V3W3Mo2 (100) (No. 71), 4.6-Å-thick slab; r2SCAN+rVV10+SOC; work function 4.29 eV
Hf2PdCu2 (101) (No. 127), 12.3-Å-thick slab; hybrid DFT (HSE06); work function 3.66 eV